With HSE12s, we obtain for NiAs-type AlAs (P63/mmc) a calculated bandgap energy of 0.00 eV. As measured, AlAs (F-43m) has a band gap of 2.16 eV (298 K).
With MACE-MPA-0 (machine-learned potential), we obtain for tetragonal CrNi6Al (P4/mmm) (remark: without LO-TO splitting) a highest-frequency Γ mode without LO–TO splitting of 285 cm⁻¹.
With HSE06+D3(BJ), we obtain for monoclinic C4H11NO2 (P21/c) a calculated bandgap energy of 6.85 eV.
With DFT-PBEsol, we obtain for rhombohedral Hf3V2C2N3 (R3m) a formation enthalpy of -1.25 eV per atom.
With revTPSS, we obtain for tetragonal HfTaO4 (P4/nmm) (external pressure of 15 GPa) (remark: doubtful: the average over energy may be far from the value at the Fermi level itself, and can even change the other way) a near-Fermi-level density of states (DOS, window half-width ≈ 0.4 eV) of 0.635 states/eV per atom.
Calculations on monoclinic Rb2Si3Te5 (C2/m) with DFT-r2SCAN (remark: doubtful: the gap is so narrow that the bands may be crossed or inverted) yield a calculated bandgap energy of 0.03 eV.
Calculations on Ti2W3Ni (C2) (at 4 GPa) with MACE-MPA-0 (machine-learned potential) (remark: doubtful) yield a volume per atom of 15.2 Å3/atom.
With MACE-MPA-0 (machine-learned potential), we obtain for tetragonal V2Ru4ZnSi (P4/nmm) ((100) biaxial strain, ε = +4.5%) a volume per atom of 14.0 Å3/atom.
With OFR2, we obtain for trigonal AlB2N2As (P3m1) (remark: doubtful: it includes the strain energy of another functional's geometry) a formation enthalpy of -0.47 eV per atom.
With r2SCAN+SOC, we obtain for monoclinic SrCa3Ru2Ga2 (Cm) (shear strain of +2.25% between the [010] and [100] directions) a calculated bandgap energy of 0.00 eV.
With PBEsol+DMFT, we obtain for cubic ScHfIrCo (F-43m) ((110) biaxial strain, ε = +1%) a calculated bandgap energy of 0.00 eV.
Calculations on monoclinic MnPt2Pd8 (C2/m) (ferromagnetic (110) planes stacked antiferromagnetically) with DFT-r2SCAN yield a near-Fermi-level density of states (DOS, window half-width ≈ 0.4 eV) of 1.254 states/eV per atom, a highest spin magnetic moment among all atomic sites of 4.281 Bohr magnetons and an energy referenced to the solution from a ferromagnetic initial guess of 25.96 meV per Mn atom.
With DFT-PBEsol, we obtain for hexagonal AuAg2Sn3 (P63/mmc) (in the unit cell of AuCu2Sn3) a near-Fermi-level density of states (DOS, window half-width ≈ 0.4 eV) of 0.307 states/eV per atom.
With DFT-r2SCAN, we obtain for SnGeSi4C4 (Cm) (-3.6% biaxial strain in the (010) plane, other dimensions held) an average nearest-neighbour interatomic distance of 1.911 Å, a min. Ge–1NN distance of 2.230 Å and a maximum first-shell Ge–neighbour separation r_max of 2.245 Å.
Calculations on ZnSiO3 ilmenite (+2% equibiaxial strain in (10-10), other strain components zero) with DFT-HSE06 yield an average nearest-neighbour interatomic distance of 1.826 Å, a min. Zn–1NN distance of 1.986 Å and a maximum first-shell Zn–neighbour separation r_max of 2.003 Å.
With MACE-MPA-0 (machine-learned potential), we obtain for rhombohedral Rh3Li2 (R-3m) a formation enthalpy of -0.01 eV per atom.